Computed values

Compound  Space group  Case  Theory  Remark  Activation energy of diffusion at a fixed vacancy concentration [eV]
IrSi  Pnma  Rh migration by the vacancy mechanism, starting from Rh on Si's site and a vacancy of Si, whose lowest pair has Rh moved to Ir's site, axes b < a < c  optB86b-vdW on r2SCAN geometries  the same calculation in r2SCAN missed its lab check; an upper bound  0.30